Computed values

Formula, Space group, System, Method, Remark, Result
WHf3O8, "Cmmm, No. 65", -, RPBE, "doubtful: the average over energy may be far from the value at the Fermi level itself, and can even change the other way", DOS within ~0.4 eV of EF 0.529 states/eV per atom
Ti6IrAg, "Pm-3, No. 200", -, PBEsol, -, mean atomic volume 15.7 A^3/atom
antifluorite potassium selenide, -, +3% biaxial strain in the (001) plane, LDA, doubtful, hole effective mass (harmonic mean over directions) 2.792 m₀
ZnTe, F-43m, "+2.25% biaxial strain in the (001) plane, other dimensions held", SCAN, -, total energy per atom referenced to zero strain 8.955 meV per atom; avg. in-plane stress (+ = tension) 2.312 GPa